crystal & case & method & remark & +1/0 CTL referenced to the VBM of amorphous La2O3 [eV] \\
\hline
O vacancy decorated with 2 H atoms near the amorphous La2O3/amorphous SiO2 interface & at a depth of 1.6 Å in amorphous SiO2 from interface 1 & HISS & one site in one model; a metastable level in HSE06; the same calculation in HSE06 missed its lab check & 0.58 \\